Computed values

At the r²SCAN level, cesium dicyanamide (P-62m) shows a crystal density of 3.35 g/cc and an E_coh per atom of 5.28 eV atom⁻¹.
At the r²SCAN level, lithium periodate (P2/c) shows a crystal density of 4.92 g/cc, an energy relative to the most stable decomposition products of 99 meV per atom and an E_coh per atom of 3.11 eV atom⁻¹.
At the r²SCAN level, SrB2O3F2 (P212121) shows a crystal density of 4.09 g/cc, an energy relative to the most stable decomposition products of 9 meV per atom and an E_coh per atom of 6.25 eV atom⁻¹.
At the r²SCAN level, Lu2Ni2Pb (P4/mbm) (spin-unpolarized) shows a crystal density of 11.76 g/cc, an E_coh per atom of 4.63 eV atom⁻¹ and a DOS at E_F of 0.58 per eV per atom.
According to r²SCAN+rVV10, RbNi4O8 (C2/m) has a crystal density of 4.13 g/cc, an energy relative to the most stable decomposition products of 7 meV per atom, an E_coh per atom of 4.48 eV atom⁻¹ and a DOS at E_F of 0.22 per eV per atom.
At the r²SCAN level, Sr2CaReO6 (P21/c) shows a crystal density of 6.00 g/cc, an energy relative to the most stable decomposition products of -21 meV per atom, an E_coh per atom of 5.78 eV atom⁻¹ and a DOS at E_F of 0.12 per eV per atom.
According to r²SCAN, Ta3MoB4 (Pmm2) has a crystal density of 12.88 g/cc, an energy relative to the most stable decomposition products of 2 meV per atom, an E_coh per atom of 7.58 eV atom⁻¹ and a DOS at E_F of 0.32 per eV per atom.
At the r²SCAN+U level, K2CoPdF6 (P-1) shows a crystal density of 4.14 g/cc and an energy relative to the most stable decomposition products of 5 meV per atom.
At the PBE level, GdPt8Sn (P4/m) shows a crystal density of 17.81 g/cc, an energy relative to the most stable decomposition products of 158 meV per atom, an E_coh per atom of 5.52 eV atom⁻¹ and a DOS at E_F of 0.72 per eV per atom.
At the r²SCAN level, LiCaNi4 (R-3m) (no spin) shows a crystal density of 5.78 g/cc, an E_coh per atom of 3.76 eV atom⁻¹ and a DOS at E_F of 0.644 per eV per atom.
According to PBE, LuPtGa2 (Cmcm) (spin-unpolarized) has a crystal density of 11.65 g/cc, an E_coh per atom of 4.62 eV atom⁻¹ and a DOS at E_F of 0.34 per eV per atom.
At the r²SCAN level, lithium metaphosphate (Cc) shows a crystal density of 2.07 g/cc, an energy relative to the most stable decomposition products of 16 meV per atom and an E_coh per atom of 5.14 eV atom⁻¹. Measurements on LiPO3 (monoclinic, P2/c) find a density of 2.461 g/cm³.
According to r²SCAN+U, Cu4CrTeBr6 (I-4m2) has a crystal density of 4.31 g/cc, an energy relative to the most stable decomposition products of 100 meV per atom and a DOS at E_F of 0.40 per eV per atom.
According to r²SCAN, 1T-zirconium disulfide has a crystal density of 3.59 g/cc, an energy relative to the most stable decomposition products of -62 meV per atom and an E_coh per atom of 5.66 eV atom⁻¹. When ZrS2 (P-3m1) is measured, the density is 3.87 g/cm³ (hexagonal) and the cohesive energy is 5.98 eV per atom (heats of formation).
At the r²SCAN+rVV10 level, Th3HfSb5 (P63/mcm) shows a crystal density of 10.13 g/cc, an energy relative to the most stable decomposition products of 60 meV per atom, an E_coh per atom of 5.36 eV atom⁻¹ and a DOS at E_F of 0.87 per eV per atom.
At the PBE level, AgCl3 (P-3m1) shows a crystal density of 2.60 g/cc, an energy relative to the most stable decomposition products of 44 meV per atom and an E_coh per atom of 1.95 eV atom⁻¹.
According to r²SCAN+U, MgNiF4 (Cmmm) has a crystal density of 4.00 g/cc and an energy relative to the most stable decomposition products of 3 meV per atom.
At the r²SCAN level, full-Heusler Ni2NbGa shows a crystal density of 8.90 g/cc, an energy relative to the most stable decomposition products of -2 meV per atom, an E_coh per atom of 5.00 eV atom⁻¹ and a DOS at E_F of 0.52 per eV per atom.
According to PBE, La2Pt2In (P4/mbm) has a crystal density of 10.35 g/cc, an energy relative to the most stable decomposition products of 3 meV per atom, an E_coh per atom of 5.42 eV atom⁻¹ and a DOS at E_F of 0.66 per eV per atom.
At the r²SCAN+U level, vanadyl molybdate (P4/n) shows a crystal density of 4.10 g/cc and an energy relative to the most stable decomposition products of -27 meV per atom.
At the r²SCAN+rVV10 level, SiH2Br2 (Fdd2) shows a crystal density of 2.76 g/cc, an energy relative to the most stable decomposition products of 3 meV per atom and an E_coh per atom of 2.95 eV atom⁻¹.
According to rev-vdW-DF2, LiGeCl3 (R3c) has a crystal density of 2.61 g/cc and an energy relative to the most stable decomposition products of 3 meV per atom.
At the r²SCAN+D3 level, Zr2SBr2 (R-3m) shows a crystal density of 5.40 g/cc and a DOS at E_F of 0.302 per eV per atom.
According to r²SCAN, sodium iron arsenide (P4/nmm) has a crystal density of 4.51 g/cc, an energy relative to the most stable decomposition products of -67 meV per atom and an E_coh per atom of 3.28 eV atom⁻¹.